Simulation summary

| Formula | Symmetry | Method | Magnetic moment [μ_B/atom] |
|---|---|---|---|
| calcium manganese silver germanide (CaMnAgGe2) | #22 | LDA | 0.77 |